DFT results

When a titanium-for-scandium substitution (Ti_Sc) in Heusler ScPd2Sn (1 in 8) is calculated with DFT-PBEsol, the substitution energy is 0.99 eV.
When Fe substituting for Ta in TaSi2 (P3212) (1 in 9) is calculated with DFT-r2SCAN, the substitution energy is 2.34 eV.
We ran SG4 on a sodium-for-silicon substitution (Na_Si) in alpha-Ti3C2Si (1 in 8) (remark: doubtful: it includes the strain energy of another functional's geometry) and found that its substitution energy is 3.36 eV.
When a manganese-for-ruthenium substitution (Mn_Ru) in sodium ruthenium hydride (Na4RuH6) (R-3c) (1 in 4) is calculated with DFT-HSE06 (remark: doubtful: it includes the strain energy of another functional's geometry), the substitution energy is 2.77 eV.
We ran DFT-HSE06 on a lutetium-for-indium substitution (Lu_In) in InGaO3 II (1 in 6) and found that its substitution energy is -4.94 eV.
We ran DFT-r2SCAN on a mercury-for-cadmium substitution (Hg_Cd) in yttrium cadmium germanide (Y2CdGe2) (P4/mbm) (1 in 6) and found that its substitution energy is 0.22 eV.
We ran SevenNet-0 (machine-learned potential) on a cadmium-for-silicon substitution (Cd_Si) in silicon dioxide (SiO2) (I-42d) (1 in 16) and found that its substitution energy is 9.97 eV.
When a lithium-for-manganese substitution (Li_Mn) in TiVWMn intermetallic (F-43m) (1 in 8) is calculated with DFT-r2SCAN, the substitution energy is 1.97 eV.
We ran DFT-PBEsol on a beryllium-for-silicon substitution (Be_Si) in chalcopyrite zinc silicon diarsenide (1 in 8) and found that its substitution energy is 0.95 eV.
We ran r2SCAN+SOC on a lanthanum-for-scandium substitution (La_Sc) in scandium iridium germanide (Sc4Ir7Ge6) (Im-3m) (1 in 8) and found that its substitution energy is 0.93 eV.
We ran DFT-PBEsol on a germanium-for-lead substitution (Ge_Pb) (14-fold site) in Li8Pb3 intermetallic (C2/m) (1 in 9) and found that its substitution energy is 0.06 eV.
We ran DFT (LDA) on a fluorine-for-oxygen substitution (F_O) in strontium magnesium oxide (Sr3MgO) (Pm-3m) (1 in 8) (remark: doubtful: it includes the strain energy of another functional's geometry) and found that its substitution energy is 0.12 eV.
We ran DFT-PBEsol on a cadmium-for-iron substitution (Cd_Fe) in cubic perovskite strontium ferrate(IV) (1 in 7) and found that its substitution energy is 2.92 eV.
When an iron-for-tungsten substitution (Fe_W) in WMoNi2 intermetallic (P4/mmm) (1 in 8) is calculated with PET-OMat-S (machine-learned potential), the substitution energy is 0.09 eV.
When a rhenium-for-ruthenium substitution (Re_Ru) in barium ruthenium nickel oxide (Ba3Ru2NiO9) (P-3m1) (1 in 4) is calculated with r2SCAN+rVV10 (remark: not the ground state), the substitution energy is -2.56 eV.
We ran PET-OMat-S (machine-learned potential) on a cadmium-for-niobium substitution (Cd_Nb) in C15 NbCo2 (Fd-3m) (1 in 8) and found that its substitution energy is 0.93 eV.
When Ag substituting for Cu in LiCu2Si (Fm-3m) (1 in 16) is calculated with DFT-r2SCAN, the substitution energy is 0.62 eV.
We ran SevenNet-l3i5+D3(BJ) (machine-learned potential) on a zirconium-for-niobium substitution (Zr_Nb) in magnesium niobium oxide (Mg3Nb6O11) (P-3m1) (1 in 12) and found that its substitution energy is -1.30 eV.
When a tin-for-niobium substitution (Sn_Nb) (next to 9 Nb and 5 Ta) in Ta2Nb5 intermetallic (C2/m) (1 in 20) is calculated with MS-B86bl (remark: doubtful: it includes the strain energy of another functional's geometry), the substitution energy is -0.58 eV.
When a phosphorus-for-sulfur substitution (P_S) (site 4 of 4) in magnesium lead sulfide (MgPb6S7) (P-1) (1 in 14) is calculated with DFT-PBEsol, the substitution energy is 2.00 eV.
When a lithium-for-manganese substitution (Li_Mn) in L12 MnPt3 (1 in 8) is calculated with MACE-MPA-0 (machine-learned potential), the substitution energy is 0.05 eV.
We ran rev-vdW-DF2 on an antimony-for-iron substitution (Sb_Fe) in iron indium oxide (FeIn2O4) (I4_1/amd) (1 in 4) (remark: doubtful: it includes the strain energy of another functional's geometry) and found that its substitution energy is 0.88 eV.
We ran vdW-DF2 on a mercury-for-zinc substitution (Hg_Zn) in wurtzstannite copper zinc tin sulfide (1 in 4) (remark: doubtful: it includes the strain energy of another functional's geometry) and found that its substitution energy is 1.92 eV.
We ran DFT-PBEsol on a fluorine-for-carbon substitution (F_C) (site 1 of 2) in Nb4WC2N3 (P3m1) (1 in 8) and found that its substitution energy is -1.91 eV.
When a sodium-for-lithium substitution (Na_Li) (site 1 of 2) in wurtz-kesterite Li2ZnGeSe4 (1 in 8) is calculated with r2SCAN+rVV10, the substitution energy is 0.32 eV.
We ran DFT (LDA) on Be substituting for Mg in orthorhombic MgSiN2 (Pna21) (1 in 8) (remark: doubtful: it includes the strain energy of another functional's geometry) and found that its substitution energy is 0.54 eV.
We ran PET-OMAD-S (machine-learned potential) on a zinc-for-hafnium substitution (Zn_Hf) in hafnium disilicide (HfSi2) (C2/c) (1 in 10) and found that its substitution energy is 3.57 eV.
We ran TM on a bismuth-for-manganese substitution (Bi_Mn) in tau-manganese aluminum (1 in 16) (remark: doubtful: it includes the strain energy of another functional's geometry) and found that its substitution energy is 3.45 eV.
We ran DFT-PBEsol on a silver-for-copper substitution (Ag_Cu) (site 2 of 2) in Cu3SbTe4 (I-42m) (1 in 12) and found that its substitution energy is 0.17 eV.
When a bismuth-for-tin substitution (Bi_Sn) (5-fold site) in SrRh2Sn2 intermetallic (Cmme) (1 in 12) is calculated with r2SCAN+SOC (remark: doubtful: it includes the strain energy of another functional's geometry), the substitution energy is 0.73 eV.
When a molybdenum-for-vanadium substitution (Mo_V) in vanadium(II) selenide (VSe) (Cmcm) (1 in 16) is calculated with DFT-PBEsol, the substitution energy is 1.41 eV.
We ran r2SCAN+D3(BJ) on an antimony-for-tin substitution (Sb_Sn) (site 2 of 3) in hafnium tin sulfide (HfSn3S8) (Pm) (1 in 6) and found that its substitution energy is 0.78 eV.